Calculated properties

Within DD-RSH-CAM, Be on Zr's site in HfZrO4 in Cmmm is found to have an ε(2+/3+) − E$_{v}$ of 1.64 eV, an E$_{c}$ − ε(2+/3+) of 4.88 eV, an ε(2-/2+) − E$_{v}$ of 2.01 eV and an E$_{c}$ − ε(2-/2+) of 4.51 eV. Within DD-PBE0 on r2SCAN geometries, interstitially incorporated Co in amorphous GeSe (energetically preferred site of each cell, arithmetic mean over cells) (remark: not checked against measurements; a learned potential made the glass; charge or spin leaves the guest in some cells) is found to have an ε(+/2+) − E$_{v}$ of 0.44 eV. Within G0W0 from r2SCAN + r2SCAN+rVV10 relaxation energies, the Ni interstitial in ordered GeSe$_{0.25}$S$_{0.75}$ in P$\bar{1}$ (alloy with an ordered atomic arrangement) (remark: a lower state may be missing; less sure for a partly filled d or f shell; not converged with the cell's size; not checked against measurements) is found to have an ε(0/+) − E$_{v}$ of 0.61 eV. Within HSE06, interstitial Mn in α-AlF3 in R-3c (remark: a lower state may be missing; less sure for a partly filled d or f shell; a charge may not be stable; the carriers may be the host's own; the host's gap may be too narrow; the guest may have taken a host atom's site; this method missed its lab check) is found to have an ε(3+/4+) − E$_{v}$ of 0.12 eV and an E$_{c}$ − ε(3+/4+) of 10.42 eV.